Task: estimate the PET-OMAD-S (machine-learned potential) result for TiRuAl (space group Amm2).
Answer: atomic volume 15.0 A^3/atom

Task: estimate the PBEsol+DMFT result for MnCu14Ge (space group P4/mmm).
Answer: calculated E_g 0.00 eV